First-principles data

Q: What does PBEsol give for a (112̄0) slab of AgInSe₂ (silver indium selenide) (around 9 Å in thickness, indices relative to the ordered structure's axes)?
A: The CBM depth below vacuum is 4.77 eV.

Q: What does HSE06 give for hexagonal Ni₄LaCaGe₂ in P6̄m2, no. 187 (remark: doubtful: it includes the strain energy of another functional's geometry)?
A: The E_f is -0.53 eV atom⁻¹.

Task: estimate the optPBE-vdW result for a Ge atom occupying a Si lattice site (GeSi) (next to 2 Ag and 1 Si) in monoclinic Ag₂Y₃Si₄ in C2/m, no. 12 (1 in every 12 substituted).
Answer: DOS near EF (about ±0.4 eV) 0.378 states/eV per atom

Q: What does r²SCAN give for a neutral Li-on-Sb antisite in K2LiSb in Cmcm (32-atom cell, from the pure elements) (remark: doubtful)?
A: The energy of formation is 3.82 eV.

Q: What does HSE06 give for a vanadium atom occupying a Nb lattice site in monoclinic NbLi₂O₃ in C2/m, no. 12 (1 in every 6 substituted)?
A: The energy of substitution is -0.81 eV.

Q: What does PBEsol+DMFT give for tetragonal Ni₇Pd₂Fe₂Mn in P4̄m2, no. 115?
A: The max. long-lived d moment (PM state) is 3.765 μB and the largest instantaneous d-shell magnetic moment is 3.884 μB.

Q: What does PBEsol give for a Bi atom occupying an In lattice site (BiIn) (site 1 of 6) in triclinic Sn₃Au₅In₆Ag in P1, no. 1 (1 in every 12 substituted)?
A: The DOS near EF (about ±0.4 eV) is 0.354 states/eV per atom.

Task: estimate the PBEsol result for tetragonal Co₂PrSi₂ in I4/mmm, no. 139.
Answer: total magnetic moment per atom 0.38 Bohr magnetons per atom

Q: What does r²SCAN give for orthorhombic Pt₄Ru₄Mo₄WTa₃ in Immm, no. 71?
A: The calculated energy band gap is 0.00 eV.

Task: estimate the PBEsol result for a (110) slab of SnTi₃ (ca. 10 Å thick, outermost tin exchanged for silicon).
Answer: DOS near EF (about ±0.2 eV) 1.252 states/eV per atom, spin polarisation in the vicinity of the Fermi level -2.37 % and maximum local spin moment 0.308 μB

Q: What does HSE06 give for a neutral Ca vacancy (site 3 of 3) in Ca5In in P4/mmm (24-atom cell, Ca-rich) (remark: doubtful: it includes the strain energy of another functional's geometry)?
A: The energy of formation is 1.15 eV.

Task: estimate the r²SCAN result for tetragonal IrLi₄O₅ in I4/m, no. 87.
Answer: DOS near EF (about ±0.2 eV) 0.490 states/eV per atom

Task: estimate the PBEsol+DMFT result for the tetragonal CrTa₂(001) surface in I4/mmm, no. 139 (thickness t = 4.8 Å).
Answer: max. long-lived d moment (PM state) 0.125 μB, largest instantaneous d-shell magnetic moment 1.747 μB and effective mass enhancement 1.038

Task: estimate the r²SCAN result for a Ta atom occupying a Ge lattice site (TaGe) in chalcopyrite zinc germanium arsenide (10% Ta doping).
Answer: unit-cell edge length a 5.673 Å, c 11.28 Å, average of the 4 shortest interatomic distances from the doping site 2.488 Å and per-atom volume change ΔV/V0 0.695 %

Task: estimate the PBEsol result for the cubic PtYbSb(110) surface in F4̄3m, no. 216 (thickness t = 11.5 Å).
Answer: calculated energy band gap 0.00 eV

Q: What does HSE06 give for the tetragonal YbCs₂Cl₄(100) surface in I4/mmm, no. 139 (thickness t = 10.6 Å) (remark: doubtful)?
A: The calculated energy band gap is 2.65 eV.